| compound | symmetry | system | theory | thermopower at p = 10²⁰ cm⁻³ and T = 300 K with a scattering rate proportional to the density of states [μV K⁻¹] |
|---|---|---|---|---|
| InGaN2 | P-4m2 | temperature: 300, doping: 20 | scattering in proportion to the density of states in r2SCAN with spin-orbit coupling | 97 |